Simulation summary

MACE-MPA-0 (machine-learned potential) gives Pd3Sb2 in Ibam an E_f of -0.44 eV atom⁻¹.
r²SCAN gives cubic TiAgCuAl in F-43m, no. 216 an E_f of -0.16 eV atom⁻¹.
r²SCAN+rVV10 predicts that tetragonal Y2Cu4Bi5 in I4/mmm, no. 139 has an E_f of -0.25 eV atom⁻¹.
SevenNet-0 (machine-learned potential) predicts that Sc4ZrTaCo6 in I4/mmm has an E_f of -0.37 eV atom⁻¹.
GGA-PBEsol predicts that orthorhombic ordered Ga2Te0.75Se0.25 in Amm2, no. 38 has an E_f of -0.07 eV atom⁻¹.
PET-OMat-S (machine-learned potential) predicts that cubic HfFe4Pd in F-43m, no. 216 has an E_f of -0.22 eV atom⁻¹.
MS0 predicts that hexagonal V3AlN2 in P63/mmc, no. 194 (remark: doubtful: it includes the strain energy of another functional's geometry) has an E_f of -0.85 eV atom⁻¹.
r²SCAN predicts that Be4CdTe5 in I-4m2 has an E_f of -0.45 eV atom⁻¹.
PET-MAD-S 1.6 (machine-learned potential) gives ZrTeSe in P1 (P1 order with 54% unlike pairs) an E_f of -1.18 eV atom⁻¹.
GGA-PBEsol predicts that hexagonal Ga6IrTeSe in P-62c, no. 190 has an E_f of -0.16 eV atom⁻¹.
r²SCAN gives tetragonal TaWB in P4/mbm, no. 127 an E_f of -0.47 eV atom⁻¹.
LDA predicts that rhombohedral Ba2MnAl2O6 in R-3m, no. 166 (remark: doubtful: it includes the strain energy of another functional's geometry) has an E_f of -2.55 eV atom⁻¹.